Simulation summary

CuPd$_{6}$Fe in P4/mmm / DFT (r2SCAN) / net spin moment 0.6 μB per atom
SnNiNa$_{2}$O$_{4}$ in P2/m, spiral order, spins rotating in 120° steps / hybrid DFT (HSE06) / net spin moment 0.0 μB per atom
Ir$_{6}$AgNi in P4/mmm, lattice parameters set to PtAgIr$_{6}$ values / r²SCAN-L / net spin moment 0.5 μB per atom
ZnMn in P4/mmm, lattice parameters set to MnAl values / hybrid DFT (HSE06) / net spin moment 2.0 μB per atom
FeB in Cmcm, +1.5% [010] uniaxial strain, lateral dimensions fixed / DFT-LDA / net spin moment 0.6 μB per atom [expt.: unstrained FeB (Pnma): saturation moment per atom = 0.56 μB (extrapolated to 0 K)]
Zn$_{3}$Ni$_{7}$ in C2/m / DFT (r2SCAN) / net spin moment 0.2 μB per atom
CoRh$_{5}$ in P4/mmm, under uniaxial strain of -3% in the [001] direction / DFT (r2SCAN) / net spin moment 0.0 μB per atom
CoCu$_{2}$SiTe$_{4}$ in I-42m / DFT (r2SCAN) (remark: not the ground state) / net spin moment 0.4 μB per atom
VMo$_{3}$S$_{8}$ in P-6m2, (0001) plane strained biaxially by -0.75% / vdW-DF2 / net spin moment 0.1 μB per atom
Co$_{5}$NbTi$_{4}$ in P4/mmm, pressurized to 12 GPa / DFT (r2SCAN) (remark: doubtful) / net spin moment 0.4 μB per atom
CrMnGe in P63/mmc / PBEsol+SOC (remark: doubtful) / net spin moment 0.2 μB per atom
L12 GaFe$_{3}$, parallel (FM) spin order / DFT (r2SCAN) / net spin moment 1.8 μB per atom